Q: What does hybrid DFT (HSE06) give for tin incorporated on the germanium sublattice in SrAuCuGe2 (space group I-4m2) (1 in 10)?
A: The electronic density of states near the Fermi level (within about 0.4 eV) is 0.273 states/eV per atom.